We ran HISS on Sn on Si's site in β-Si3N4 [P63/m] (net spin 1 μB at charge -1 and 0 μB at charge -2) (remark: one charge is never the lowest (negative U); it has rearranged away from the named sites; one vibration describes it poorly; such values missed their lab check) and found that its mean number of phonons emitted (Huang–Rhys factor) on relaxing in charge state -1 from the charge -2 geometry is 54, its 1D effective phonon energy ħΩ, charge -1, -1/-2 CCD is 24 meV, its mean number of phonons emitted (Huang–Rhys factor) on relaxing in charge state -2 from the charge -1 geometry is 150, its 1D effective phonon energy ħΩ, charge -2, -1/-2 CCD is 17 meV and its full width at half maximum of the emission band at 0 K for hole capture at charge -2 is 0.43 eV.

When P on O's site in monoclinic HfO2 [P21/c] (on the O site with 4 Hf neighbours at a mean 2.20 Å, net spin 0 μB at charge +5 and 1 μB at charge +4, in a metastable form at charge +5) is calculated with hybrid DFT (HSE06) (remark: it has rearranged away from the named sites; one charge is never the lowest (negative U); an unsure charge correction; one vibration describes it poorly; such values missed their lab check), the mean number of phonons emitted (Huang–Rhys factor) on relaxing in charge state +5 from the charge +4 geometry is 33, the 1D effective phonon energy ħΩ, charge +5, +5/+4 CCD is 62 meV, the mean number of phonons emitted (Huang–Rhys factor) on relaxing in charge state +4 from the charge +5 geometry is 74, the 1D effective phonon energy ħΩ, charge +4, +5/+4 CCD is 30 meV and the luminescence band width at 0 K for capture of an electron by the defect with charge +5 is 0.39 eV.

When Li substituting for In in indium(III) phosphide (μ<sub>tot</sub>(q = 0) = 0 μB, μ<sub>tot</sub>(q = -1) = 1 μB) is calculated with DD-r2SCAN (remark: one vibration describes it poorly; one charge would lose its carrier to a band; from an extrapolated curve; such values missed their lab check), the mean number of phonons emitted (Huang–Rhys factor) on relaxing in charge state 0 from the charge -1 geometry is 34 and the mean number of phonons emitted (Huang–Rhys factor) on relaxing in charge state -1 from the charge 0 geometry is 95.

When interstitial C in β-Ga2O3 [C2/m] (net spin 1 μB at charge +3 and 0 μB at charge +2, in a metastable form at charge +3) is calculated with HISS (remark: one charge is never the lowest (negative U); one vibration describes it poorly; such values missed their lab check), the mean number of phonons emitted (Huang–Rhys factor) on relaxing in charge state +3 from the charge +2 geometry is 54, the 1D effective phonon energy ħΩ, charge +3, +3/+2 CCD is 33 meV, the mean number of phonons emitted (Huang–Rhys factor) on relaxing in charge state +2 from the charge +3 geometry is 56 and the 1D effective phonon energy ħΩ, charge +2, +3/+2 CCD is 46 meV.

We ran DD-r2SCAN on a complex of As substituting for N and a vacancy on the Ga sublattice in gallium(III) nitride (μ<sub>tot</sub>(q = 0) = 1 μB, μ<sub>tot</sub>(q = -1) = 0 μB) (remark: the same atoms are lower as another defect; it has rearranged away from the named sites; one vibration describes it poorly; one charge is never the lowest (negative U); such values missed their lab check) and found that its mean number of phonons emitted (Huang–Rhys factor) on relaxing in charge state 0 from the charge -1 geometry is 56, its 1D effective phonon energy ħΩ, charge 0, 0/-1 CCD is 25 meV, its mean number of phonons emitted (Huang–Rhys factor) on relaxing in charge state -1 from the charge 0 geometry is 49, its 1D effective phonon energy ħΩ, charge -1, 0/-1 CCD is 21 meV and its full width at half maximum of the emission band at 0 K for hole capture at charge -1 is 0.30 eV.

When Bi substituting for Si in quartz (silicon dioxide) [P3<sub>2</sub>21] (μ<sub>tot</sub>(q = 0) = 1 μB, μ<sub>tot</sub>(q = -1) = 0 μB) is calculated with HISS (remark: one vibration describes it poorly; such values missed their lab check), the mean number of phonons emitted (Huang–Rhys factor) on relaxing in charge state 0 from the charge -1 geometry is 47, the 1D effective phonon energy ħΩ, charge 0, 0/-1 CCD is 26 meV, the mean number of phonons emitted (Huang–Rhys factor) on relaxing in charge state -1 from the charge 0 geometry is 42, the 1D effective phonon energy ħΩ, charge -1, 0/-1 CCD is 30 meV and the full width at half maximum of the emission band at 0 K for hole capture at charge -1 is 0.50 eV.

We ran DFT (r2SCAN) on a vacancy on the Zr sublattice in HZO [Pc] (μ<sub>tot</sub>(q = 0) = 0 μB, μ<sub>tot</sub>(q = -1) = 1 μB) (remark: the same atoms are lower as another defect; a lower electronic state was found; one vibration describes it poorly; from an extrapolated curve; such values missed their lab check) and found that its mean number of phonons emitted (Huang–Rhys factor) on relaxing in charge state -1 from the charge 0 geometry is 120.

When a complex of Hf substituting for In and a vacancy on the O sublattice in IGZO [P2/m] (cation-ordered, In site with 6 O neighbours (mean 2.19 Å) and O site with 3 In + 1 Zn neighbours (mean 2.12 Å), moment 1 μB in charge state +2 and 0 μB in charge state +1, metastable configuration at charge +2) is calculated with DFT (r2SCAN) (remark: one charge is never the lowest (negative U); the pair isn't bound at some charges; one vibration describes it poorly; from an extrapolated curve; such values missed their lab check), the mean number of phonons emitted (Huang–Rhys factor) on relaxing in charge state +1 from the charge +2 geometry is 39.

We ran DFT (r2SCAN) on interstitial Au in diamond cubic Si [Fd-3m] (net spin 1 μB at charge 0 and 0 μB at charge -1, in a metastable form at charge 0) (remark: one charge is never the lowest (negative U); one vibration describes it poorly; from an extrapolated curve; such values missed their lab check) and found that its mean number of phonons emitted (Huang–Rhys factor) on relaxing in charge state 0 from the charge -1 geometry is 48 and its mean number of phonons emitted (Huang–Rhys factor) on relaxing in charge state -1 from the charge 0 geometry is 87.

When P substituting for Si in zircon-type hafnium orthosilicate (μ<sub>tot</sub>(q = 0) = 1 μB, μ<sub>tot</sub>(q = -1) = 0 μB) is calculated with DD-r2SCAN (remark: one charge is never the lowest (negative U); it has rearranged away from the named sites; one vibration describes it poorly; such values missed their lab check), the mean number of phonons emitted (Huang–Rhys factor) on relaxing in charge state 0 from the charge -1 geometry is 46, the 1D effective phonon energy ħΩ, charge 0, 0/-1 CCD is 67 meV, the mean number of phonons emitted (Huang–Rhys factor) on relaxing in charge state -1 from the charge 0 geometry is 47, the 1D effective phonon energy ħΩ, charge -1, 0/-1 CCD is 51 meV and the full width at half maximum of the emission band at 0 K for hole capture at charge -1 is 0.57 eV.

When S substituting for O in magnesia (μ<sub>tot</sub>(q = +4) = 0 μB, μ<sub>tot</sub>(q = +3) = 1 μB) is calculated with hybrid DFT (HSE06) (remark: one charge is never the lowest (negative U); an unsure charge correction; one vibration describes it poorly; from an extrapolated curve; such values missed their lab check), the mean number of phonons emitted (Huang–Rhys factor) on relaxing in charge state +4 from the charge +3 geometry is 69.

When interstitial Ge in diamond-cubic Ge [Fd-3m] (net spin 0 μB at charge +2 and 1 μB at charge +1) is calculated with DFT (r2SCAN) (remark: one charge is never the lowest (negative U); one vibration describes it poorly; one charge would lose its carrier to a band; from an extrapolated curve; such values missed their lab check), the mean number of phonons emitted (Huang–Rhys factor) on relaxing in charge state +1 from the charge +2 geometry is 45.

We ran HISS on S on O's site in monoclinic ZrO2 [P21/c] (on the O site with 3 Zr neighbours at a mean 2.09 Å, net spin 0 μB at charge +4 and 1 μB at charge +3) (remark: it has rearranged away from the named sites; one charge is never the lowest (negative U); a lower electronic state was found; one vibration describes it poorly; such values missed their lab check) and found that its mean number of phonons emitted (Huang–Rhys factor) on relaxing in charge state +4 from the charge +3 geometry is 44, its 1D effective phonon energy ħΩ, charge +4, +4/+3 CCD is 73 meV, its mean number of phonons emitted (Huang–Rhys factor) on relaxing in charge state +3 from the charge +4 geometry is 65, its 1D effective phonon energy ħΩ, charge +3, +4/+3 CCD is 25 meV and its luminescence band width at 0 K for capture of an electron by the defect with charge +4 is 0.45 eV.

When Hf substituting for Al in corundum (aluminium oxide) (μ<sub>tot</sub>(q = 0) = 1 μB, μ<sub>tot</sub>(q = -1) = 0 μB) is calculated with DD-r2SCAN (remark: a lower electronic state was found; one vibration describes it poorly; such values missed their lab check), the mean number of phonons emitted (Huang–Rhys factor) on relaxing in charge state 0 from the charge -1 geometry is 52, the 1D effective phonon energy ħΩ, charge 0, 0/-1 CCD is 45 meV, the mean number of phonons emitted (Huang–Rhys factor) on relaxing in charge state -1 from the charge 0 geometry is 40, the 1D effective phonon energy ħΩ, charge -1, 0/-1 CCD is 49 meV and the full width at half maximum of the emission band at 0 K for hole capture at charge -1 is 0.66 eV.

We ran DFT (r2SCAN) on the H interstitial in sinoite (disilicon dinitride oxide) (μ<sub>tot</sub>(q = +1) = 0 μB, μ<sub>tot</sub>(q = 0) = 1 μB) (remark: a lower electronic state was found; one charge is never the lowest (negative U); one vibration describes it poorly; from an extrapolated curve; such values missed their lab check) and found that its mean number of phonons emitted (Huang–Rhys factor) on relaxing in charge state 0 from the charge +1 geometry is 48.